First-principles data

| Compound | Space group | Theory | Remark | Alloy formation enthalpy from the P4mm parent compounds PtPdAuGa and PtNiAuGa [meV/atom] |
|---|---|---|---|---|
| Pt4Ni3PdAu4Ga4 | I4mm | DFT-LDA | doubtful: it includes the strain energy of another functional's geometry | 11.60 |
| Pt2NiPdAu2Ga2 | P4mm | PET-OMat-S (machine-learned potential) | - | 16.53 |